DFT results

Formula & System & Functional & Remark & Defect charge state with EF aligned to the electrode Fermi level [e] & Bader charge transfer from defect to electrode, in electrons gained by the electrode & Bader effective charge of the O atom (negative = electrons gained) [e] \\
\hline
O_i in an m-HfO2(010) stack with TiN(001) electrodes on both sides & interface 1, 6.4 Å between the defect and the outermost electrode plane, in m-phase HfO2, 9.4·10¹³ cm⁻² & LAK & one site in one model; the defect moves or rebonds away from this site; includes another atom's leaving its site & -2 & -1.01 & -1.36 \\